DFT results

Compound	Space group	System	Method	Local spin population from Voronoi analysis [electrons]
diamond cubic Si	Fd-3m	interstitial hydrogen next to interstitial iron, charge +2, spin 3/2, about Cs symmetry, nucleus: Si with 4 Si at 2.34 to 2.36 Å, 4.79 Å from the atom with the most spin, mean of 2 alike	r²SCAN on HSE06 geometries	0.019